Calculated properties

bond-order (force field) predicts that Cd₄TeSe₃ (P4̄3m, No. 215) has a polycrystalline shear modulus in the Voigt-Reuss-Hill approximation of 16.28 GPa, a Hill Young's modulus E_H of 43.22 GPa, a mixing enthalpy with respect to F4̄3m CdTe and F4̄3m CdSe of 4.681 meV/atom, a polycrystalline Poisson's ratio ν (Hill average) of 0.328, an isotropic aggregate V_P of 3.305 km s⁻¹ and a shear sound speed (polycrystalline) of 1.674 km s⁻¹.
DFT (PBEsol) predicts that CdMg₃SeTeS₂ (Pmm2, No. 25) has a polycrystalline shear modulus in the Voigt-Reuss-Hill approximation of 15.15 GPa, a Hill Young's modulus E_H of 41.27 GPa, a highest Γ-point phonon frequency of the simulation cell of 322.9 cm⁻¹, a mixing enthalpy with respect to Pmm2 CdMg₃SeTe₃ and Pmm2 CdMg₃SeS₃ of 34.06 meV/atom, a polycrystalline Poisson's ratio ν (Hill average) of 0.362 and an isotropic aggregate V_P of 4.417 km s⁻¹.
SevenNet-0+D3(BJ) (machine-learned potential) predicts that Hf₂Ti₂N₄Br₃Cl (Pm, No. 6) has a polycrystalline shear modulus in the Voigt-Reuss-Hill approximation of 24.75 GPa, a Hill Young's modulus E_H of 62.25 GPa, a highest Γ-point phonon frequency of the simulation cell of 694.4 cm⁻¹, a mixing enthalpy with respect to P21/m HfTiN₂Cl₂ and P21/m HfTiN₂Br₂ of -2.829 meV/atom and a polycrystalline Poisson's ratio ν (Hill average) of 0.258.
PET-MAD-S 1.6 (machine-learned potential) gives Ti₆CN₅ (C2/m, No. 12) a polycrystalline shear modulus in the Voigt-Reuss-Hill approximation of 160.4 GPa, a Hill Young's modulus E_H of 396.4 GPa and a polycrystalline Poisson's ratio ν (Hill average) of 0.236.
SevenNet-l3i5 (machine-learned potential) predicts that Si₃GeSn₂ (P3m1, No. 156) has a polycrystalline shear modulus in the Voigt-Reuss-Hill approximation of 27.41 GPa, a Hill Young's modulus E_H of 71.56 GPa, an elastic stiffness constant C11 of 103.8 GPa, an elastic stiffness constant C12 of 48.04 GPa, an elastic stiffness constant C13 of 38.61 GPa and an elastic stiffness constant C33 of 94.97 GPa.
SevenNet-0 (machine-learned potential) predicts that WCrSi₄ (Cmmm, No. 65) has a polycrystalline shear modulus in the Voigt-Reuss-Hill approximation of 75.91 GPa, a Hill Young's modulus E_H of 204.4 GPa, a polycrystalline Poisson's ratio ν (Hill average) of 0.346, an isotropic aggregate V_P of 6.559 km s⁻¹, a shear sound speed (polycrystalline) of 3.181 km s⁻¹ and a Θ_D (elastic) of 454.4 K.
MACE-MPA-0 (machine-learned potential) predicts that SnPt₃S₃Se₃Te₂ (Pm, No. 6) (remark: doubtful: it relaxed to a cell whose proportions differ from the given one's by over 8%) has a polycrystalline shear modulus in the Voigt-Reuss-Hill approximation of 12.50 GPa, a Hill Young's modulus E_H of 32.61 GPa, a highest Γ-point phonon frequency of the simulation cell of 321.6 cm⁻¹, a polycrystalline Poisson's ratio ν (Hill average) of 0.304, an isotropic aggregate V_P of 2.518 km s⁻¹ and a shear sound speed (polycrystalline) of 1.335 km s⁻¹.
EAM (force field) predicts that Fe₃Co₄Ni (Amm2, No. 38) has a polycrystalline shear modulus in the Voigt-Reuss-Hill approximation of 48.87 GPa, a Hill Young's modulus E_H of 133.0 GPa, a highest Γ-point phonon frequency of the simulation cell of 305.1 cm⁻¹ and a mixing enthalpy with respect to Amm2 Fe₃Co₅ and Amm2 Fe₃Ni₅ of 0.423 meV/atom.
PET-OMat-S (machine-learned potential) gives Pb₇S₆Se (R3̄m, No. 166) a polycrystalline shear modulus in the Voigt-Reuss-Hill approximation of 25.83 GPa, a Hill Young's modulus E_H of 65.73 GPa, an elastic stiffness constant C11 of 80.69 GPa, an elastic stiffness constant C12 of 25.44 GPa, an elastic stiffness constant C13 of 38.10 GPa and an elastic stiffness constant C33 of 68.98 GPa.
PET-OMat-S (machine-learned potential) predicts that ZrNb₃Si₂C₆ (P3m1, No. 156) has a polycrystalline shear modulus in the Voigt-Reuss-Hill approximation of 51.95 GPa, a Hill Young's modulus E_H of 141.9 GPa, an elastic stiffness constant C11 of 272.0 GPa, an elastic stiffness constant C12 of 114.9 GPa, an elastic stiffness constant C13 of 117.4 GPa and an elastic stiffness constant C33 of 348.7 GPa.
revPBE+D3 gives MgCdZn₂O₄ (Pm, No. 6) a polycrystalline shear modulus in the Voigt-Reuss-Hill approximation of 28.12 GPa and a Hill Young's modulus E_H of 77.74 GPa.
SevenNet-l3i5 (machine-learned potential) gives HfZrCN (P3m1, No. 156) a polycrystalline shear modulus in the Voigt-Reuss-Hill approximation of 120.3 GPa, a Hill Young's modulus E_H of 308.7 GPa, an elastic stiffness constant C11 of 410.6 GPa, an elastic stiffness constant C12 of 154.7 GPa, an elastic stiffness constant C13 of 134.9 GPa and an elastic stiffness constant C33 of 465.5 GPa.
PET-OMat-S (machine-learned potential) predicts that Zr₆CN₅ (P3̄m1, No. 164) has a polycrystalline shear modulus in the Voigt-Reuss-Hill approximation of 135.1 GPa, a Hill Young's modulus E_H of 339.7 GPa, an elastic stiffness constant C11 of 407.7 GPa, an elastic stiffness constant C12 of 136.4 GPa, an elastic stiffness constant C13 of 156.7 GPa and an elastic stiffness constant C33 of 380.4 GPa.
DFT (PBEsol) predicts that Cd₂STe (P3m1, No. 156) (remark: doubtful) has a polycrystalline shear modulus in the Voigt-Reuss-Hill approximation of 12.76 GPa, a Hill Young's modulus E_H of 35.17 GPa, an elastic stiffness constant C11 of 64.99 GPa, an elastic stiffness constant C12 of 42.49 GPa, an elastic stiffness constant C13 of 34.75 GPa and an elastic stiffness constant C33 of 78.86 GPa.
PET-OMat-S (machine-learned potential) predicts that ScTaRu₂Si₂ (Pmn2₁, No. 31) has a polycrystalline shear modulus in the Voigt-Reuss-Hill approximation of 83.75 GPa, a Hill Young's modulus E_H of 219.5 GPa, a polycrystalline Poisson's ratio ν (Hill average) of 0.310, an isotropic aggregate V_P of 5.920 km s⁻¹, a shear sound speed (polycrystalline) of 3.104 km s⁻¹ and a Θ_D (elastic) of 415.3 K.
PET-OMat-S (machine-learned potential) predicts that Nb₅Te₂S₂ (C2/m, No. 12) has a polycrystalline shear modulus in the Voigt-Reuss-Hill approximation of 60.19 GPa, a Hill Young's modulus E_H of 151.8 GPa, a highest Γ-point phonon frequency of the simulation cell of 332.9 cm⁻¹, a polycrystalline Poisson's ratio ν (Hill average) of 0.261, an isotropic aggregate V_P of 5.004 km s⁻¹ and a shear sound speed (polycrystalline) of 2.847 km s⁻¹.
PET-OMat-S (machine-learned potential) predicts that Cs₃K₉Zn₂Se₈ (Cm, No. 8) has a polycrystalline shear modulus in the Voigt-Reuss-Hill approximation of 8.29 GPa, a Hill Young's modulus E_H of 21.41 GPa, a highest Γ-point phonon frequency of the simulation cell of 165.3 cm⁻¹, a mixing enthalpy with respect to P63mc K₆ZnSe₄ and P63mc Cs₆ZnSe₄ of 14.99 meV/atom, a polycrystalline Poisson's ratio ν (Hill average) of 0.290 and an isotropic aggregate V_P of 2.961 km s⁻¹.
MACE-MPA-0+D3(BJ) (machine-learned potential) gives K₅Ca₂P₃ (I4/mmm, No. 139) a polycrystalline shear modulus in the Voigt-Reuss-Hill approximation of 17.42 GPa, a Hill Young's modulus E_H of 43.03 GPa, an elastic stiffness constant C11 of 51.36 GPa, an elastic stiffness constant C12 of 18.44 GPa, an elastic stiffness constant C13 of 14.00 GPa and an elastic stiffness constant C33 of 48.57 GPa.
PET-OMat-S (machine-learned potential) predicts that Pb₃CdS₄ (R3̄m, No. 166) has a polycrystalline shear modulus in the Voigt-Reuss-Hill approximation of 19.84 GPa, a Hill Young's modulus E_H of 53.18 GPa, an elastic stiffness constant C11 of 76.46 GPa, an elastic stiffness constant C12 of 45.53 GPa, an elastic stiffness constant C13 of 43.41 GPa and an elastic stiffness constant C33 of 82.89 GPa.
PET-OMat-S (machine-learned potential) gives Ga₃Al₂PSb₂As₂ (Cm, No. 8) a polycrystalline shear modulus in the Voigt-Reuss-Hill approximation of 35.21 GPa, a Hill Young's modulus E_H of 87.46 GPa, a highest Γ-point phonon frequency of the simulation cell of 397.0 cm⁻¹, a mixing enthalpy with respect to Cm Ga₃Al₂PAs₄ and Cm Ga₃Al₂PSb₄ of 12.79 meV/atom, a polycrystalline Poisson's ratio ν (Hill average) of 0.242 and an estimated Vickers hardness (empirical correlation) of 5.316 GPa.
MACE-MPA-0+D3(BJ) (machine-learned potential) predicts that Sc₂In₂Al₃N₇ (R3m, No. 160) has a polycrystalline shear modulus in the Voigt-Reuss-Hill approximation of 133.8 GPa, a Hill Young's modulus E_H of 335.1 GPa, an elastic stiffness constant C11 of 416.2 GPa, an elastic stiffness constant C12 of 154.5 GPa, an elastic stiffness constant C13 of 105.5 GPa and an elastic stiffness constant C33 of 463.1 GPa.
PET-OMat-S+D3(BJ) (machine-learned potential) predicts that Mg4Zn4Te7Se (Pm) has a polycrystalline shear modulus in the Voigt-Reuss-Hill approximation of 13.97 GPa, a Hill Young's modulus E_H of 37.77 GPa, a highest Γ-point phonon frequency of the simulation cell of 299.3 cm⁻¹ and a mixing enthalpy with respect to P3m1 MgZnSe₂ and P3m1 MgZnTe₂ of 25.39 meV/atom.
PET-OMAD-S+D3(BJ) (machine-learned potential) gives Bi₂InSbTe₆ (Pm, No. 6) a polycrystalline shear modulus in the Voigt-Reuss-Hill approximation of 18.67 GPa, a Hill Young's modulus E_H of 49.38 GPa and a polycrystalline Poisson's ratio ν (Hill average) of 0.323.
PET-OMat-S (machine-learned potential) predicts that Pt₂Pd₆SiGe₇ (Cm, No. 8) has a polycrystalline shear modulus in the Voigt-Reuss-Hill approximation of 45.88 GPa, a Hill Young's modulus E_H of 123.1 GPa, a highest Γ-point phonon frequency of the simulation cell of 342.9 cm⁻¹, a mixing enthalpy with respect to Cmc21 PtPd₃Si₄ and Cmc21 PtPd₃Ge₄ of 2.895 meV/atom, a polycrystalline Poisson's ratio ν (Hill average) of 0.342 and an isotropic aggregate V_P of 4.403 km s⁻¹.